CmCl3 (P63/m), sheared by +1.2% between the [11-20] and [1-100] axes; HSE06; net spin moment 1.75 μB/atom